Calculated properties

According to DFT-r2SCAN, YHfZn17 intermetallic (space group R3m, #160) has a colour CIELAB (L*) of 81, a colour CIELAB (a*) of 2, a colour CIELAB (b*) of -3 and a colour CIELAB (C*) of 4.
At the r²SCAN+rVV10 level, Ba3As4P (space group Pnma, #62) shows a states at the Fermi level per eV per atom of its element (Ba 5d) of 0.041, a states at the Fermi level per eV per atom of its element (As 4s) of 0.006, a states at the Fermi level per eV per atom of its element (As 4p) of 0.11 and a states at the Fermi level per eV per atom of its element (P 3p) of 0.12.
According to DFT-r2SCAN, the hafnium zirconium nitride HfZr2N (space group Immm, #71) has a volume of 18.1 Å³/atom.
At the r²SCAN+U+rVV10 level, the thallium lead cobalt chloride TlPbCoCl5 (space group C2/c, #15) shows a volume of 30.1 Å³/atom.
At the DFT-r2SCAN level, the nickel zinc germanide Ni2Zn3Ge (space group Fd-3m, #227) shows a unscreened plasma energy of free electrons of 4.83 eV, a plasmonic quality −ε1/ε2 at 633 nm of 0.12, a sunlight absorbed by an opaque piece of 39 %, a daylight through a 10 nm film of 18 % and a mean interband ε2 from 800 to 2500 nm of 23.
At the DFT-r2SCAN level, the lanthanum yttrium ruthenium silicide LaYRu2Si4 (space group Pm, #6) shows a permittivity at 633 nm (ε1) of 7.3 and a permittivity at 633 nm (ε2) of 14.
According to DFT-r2SCAN, VMoCo6 intermetallic (space group P4/mmm, #123) has a resistivity times mean free path along worst axis of 17.9 ×10⁻¹⁶ Ω m² and a spin polarisation of current of -37 %.
At the DFT-r2SCAN level, the gold indium antimonide Au5In2Sb2 (space group P-3m1, #164) shows a shear modulus of 13.7 GPa, a Young's modulus of 39.0 GPa, a Poisson ratio of 0.43, a density of 11.9 g/cm³, a hydrostatic bulk modulus of 86.7 GPa and a universal anisotropy index of 12.
According to r²SCAN+rVV10 shifted to the HSE06 gap, Sn(BF4)I (space group C2/m) has a refractive index at long wavelengths of 1.85, an electronic permittivity of 3.44, a refractive index at 589 nm of 1.92, a birefringence at long wavelengths of 0.299, a birefringence at 589 nm of 0.357 and a Abbe number of 18.
At the r²SCAN+rVV10 level, the yttrium tungsten telluride Y6WTe2 (space group P-62m, #189) shows a width of hyperbolic range of 0.00 eV and a mean interband ε2 from 800 to 2500 nm of 31.
According to DFT-r2SCAN, Ti2CrAu intermetallic (space group P4/mmm, #123) has a shear modulus of 51.3 GPa, a Young's modulus of 137 GPa, a Poisson ratio of 0.33, a density of 9.30 g/cm³, a hydrostatic bulk modulus of 138 GPa and a universal anisotropy index of 0.30.
According to r²SCAN+rVV10, the rubidium silver chloride Rb4Ag3Cl10 (space group I4/mmm, #139) has a volume of 27.1 Å³/atom.
According to DFT-r2SCAN, Hf2ZnN (space group P63/mmc) has a resistivity times mean free path along worst axis of 33.3 ×10⁻¹⁶ Ω m².
At the r²SCAN+rVV10 shifted to the HSE06 gap level, Cs4KNaSb2 (space group P-6m2) shows a refractive index at long wavelengths of 2.59, an electronic permittivity of 6.71, a refractive index at 589 nm of 2.87, a birefringence at long wavelengths of 0.026, a birefringence at 589 nm of 0.708 and an onset of direct absorption at 1 per μm of 1.27 eV.
According to DFT-r2SCAN, CsH3P2O7·H2O (space group P-1) has a formation energy of -1.78 eV/atom.
At the DFT-r2SCAN level, Ba5Re3O15Br (space group P63cm, #185) shows an electron density of states mass of 19 m_e, an effective density of conduction states at 300 K of 2.1e+21 per cm³, a distance to the next conduction band of 0.00 eV, a hole mass of 17 m_e, a hole density of states mass of 13 m_e and an effective density of valence states at 300 K of 1.2e+21 per cm³.
At the DFT-r2SCAN level, MgVAsO6 (space group P-31c, #163) shows a bulk modulus of 145 GPa.
At the r²SCAN+rVV10 level, the mercury beryllium telluride HgBeTe2 (space group Cm, #8) shows a calculated least direct gap with spin-orbit coupling of 0.96 eV.
At the r²SCAN+U level, NiP4O11 (space group P-1) shows an elastic constant (C44) of 42.6 GPa, an elastic constant (C55) of 41.7 GPa, an elastic constant (C66) of 28.3 GPa, an elastic constant (C14) of 1.6 GPa, an elastic constant (C15) of 3.5 GPa and an elastic constant (C16) of -4.5 GPa.
According to r²SCAN+rVV10, the lanthanum copper scandium telluride La2CuScTe5 (space group Cmc21, #36) has an elastic constant (C44) of 26.1 GPa, an elastic constant (C55) of 39.1 GPa and an elastic constant (C66) of 31.0 GPa.
At the r²SCAN+rVV10 level, Be(NO3)2·4H2O (space group I-42d) shows a gap slope with pressure of 6.2 meV/GPa, a calculated gap slope with log volume of -0.15 eV, a calculated least direct gap slope with log volume of -0.25 eV and a hydrostatic bulk modulus of 24.6 GPa.
According to r²SCAN+U shifted to the HSE06 gap, the rubidium tungsten fluoride Rb2WF7 (space group Pmn21, #31) has a refractive index at 589 nm (along a) of 1.53, a refractive index at 589 nm (along b) of 1.54 and a refractive index at 589 nm (along c) of 1.52.
At the r²SCAN+rVV10 level, Cs2NpO2Se2 (space group C2/m, #12) shows a formation energy of -2.16 eV/atom.
According to DFT-r2SCAN, the scandium cobalt arsenide Sc2CoAs2 (space group P63/mmc, #194) has a largest spin moment within a sphere of 1.16 μB.